Calculated properties

With r2SCAN+rVV10, we obtain for a Ga atom (bonded to 3 C, and to O of the surface) of intact adsorbed GaEt3 on clean anatase TiO₂(101) (coverage 0.86 per nm²) a shortest bond length Ga-C of 1.98 Å, a longest bond length Ga-C of 2.01 Å, a bond length Ga-O (to the surface) of 2.14 Å and a height above the adsorbate-free surface's top heavy atom of 2.0 Å.
With r2SCAN+rVV10, we obtain for a Ga atom (bonded to 3 C, and to O of the surface) of intact adsorbed GaMe3 on β-Si₃N₄(0001) (6.0 OH/nm², 6.0 NH/nm²) (coverage 0.67 per nm²) (remark: the surface is metastable, as it has a lower form) a shortest bond length Ga-C of 1.97 Å, a longest bond length Ga-C of 1.98 Å, a bond length Ga-O (to the surface) of 2.20 Å and a height above the adsorbate-free surface's top heavy atom of 2.1 Å.